Calculated properties

InNZr₂ MAX phase
functional: r²SCAN+SOC
near-Fermi-level density of states (DOS, window half-width ≈ 0.2 eV): 0.402 states/eV per atom

Ca₂InRh₃ (#166)
functional: r2SCAN
lowest zone-center optical phonon frequency (negative if imaginary): 68.99 cm⁻¹

MoNAs (Cmc21)
functional: PBEsol
cell volume per atom: 12.3 A^3/atom

CuAgAl2Se4 (I-4)
functional: PET-OMAD-S (machine-learned potential)
transverse sound velocity vt of the polycrystalline aggregate: 2.048 km/s
elastic Debye temperature θD: 242.5 K

Cu₄HfPd (#216)
functional: LDA
near-Fermi-level density of states (DOS, window half-width ≈ 0.2 eV): 0.431 states/eV per atom

CsAgBr2 (R-3m)
functional: TASK
remark: doubtful
harmonic mean of the directional hole effective masses: 1.377 m₀

Al₃Cu₂Y (#191)
functional: PBEsol
lowest zone-center optical phonon frequency (negative if imaginary): 123.1 cm⁻¹

NiRh₄ (#87)
functional: r²SCAN+rVV10
near-Fermi-level density of states (DOS, window half-width ≈ 0.2 eV): 1.434 states/eV per atom

Cd3PBrI2 (Pm), +1.5% uniaxial strain along [010]
functional: CHGNet 0.3.0 (machine-learned potential)
cell volume per atom: 37.5 A^3/atom

Al₄Br₄S₂SeTe (#1)
functional: MACE-MPA-0+D3(BJ) (machine-learned potential)
incompressibility: 15 GPa

Pb₂Sc₃ (#166)
functional: PBEsol
cell volume per atom: 25.9 A^3/atom

Au₂LaZn₂ (#139)
functional: vdW-DF-cx
lowest zone-center optical phonon frequency (negative if imaginary): 54.18 cm⁻¹

Ge₃Pb₂Si (#44)
functional: SevenNet-l3i5 (machine-learned potential)
heat of formation: 0.19 eV/atom

δ1-MoN, sheared by +3.6% between the [112̄0] and [0001] axes
functional: LDA
remark: without LO-TO splitting
highest-frequency Γ mode without LO–TO splitting: 570 cm⁻¹

Br₆PdSe₂ (#2)
functional: PBEsol+DMFT
calculated energy gap: 1.45 eV

GaPSe₂Te₂ (#1)
functional: r²SCAN+D3(BJ)-ATM
effective mass of electrons: 0.64 m₀

Ga₃NPSb (#156), sheared by +2.25% between the [0001] and [112̄0] axes
functional: r2SCAN
lowest zone-center optical phonon frequency (negative if imaginary): 49.25 cm⁻¹

AsTe₃Y₄ (#65)
functional: PBEsol
near-Fermi-level density of states (DOS, window half-width ≈ 0.2 eV): 0.417 states/eV per atom
VRH shear modulus G: 35.93 GPa
isotropic Young's modulus in the Voigt–Reuss–Hill (VRH) scheme: 91.90 GPa
VRH Poisson's ratio: 0.279
vL (polycrystal): 4.340 km/s
transverse sound velocity vt of the polycrystalline aggregate: 2.403 km/s

AlGa₂N₂P (#44), ε_biax = +1.5% in the (100) plane
functional: HSE06
lattice parameter a: 3.361 Å
b-axis lattice constant: 10.28 Å
unit-cell parameter c: 4.861 Å
mass density: 4.457 g/cm^3
mean NN distance: 2.008 Å
minimum first-shell distance around Ga: 1.985 Å

Bi₂HfO₆Sr (#146), P = 9 GPa
functional: r²SCAN+D3(BJ)
cell volume per atom: 14.1 A^3/atom

Al₃CdRu₂ (#65)
functional: SevenNet-l3i5 (machine-learned potential)
remark: doubtful: the cell is unstable against strain in DFT
incompressibility: 149 GPa

AgGe₂P₃ (#8)
functional: PBEsol
near-Fermi-level density of states (DOS, window half-width ≈ 0.4 eV): 0.150 states/eV per atom
highest zone-center phonon frequency of the computed cell: 393.4 cm⁻¹

Nb₄Ru (#87)
functional: r²SCAN+SOC
remark: doubtful: it includes the strain energy of another functional's geometry
heat of formation: -0.20 eV/atom

BCl₂O₃RbZn₂ (#155), P = 6 GPa
functional: HSE06
calculated lowest direct band-gap energy E_dir: 5.669 eV